Computed values

compound & symmetry & system & method & lattice thermal conductivity along c at 300 K by the Boltzmann equation in r2SCAN [W/(m K)] \\
\hline
Pt$_{8}$Ir$_{2}$Te$_{3}$Se$_{17}$ & Pm & temperature: 300 & r2SCAN & 3.18 \\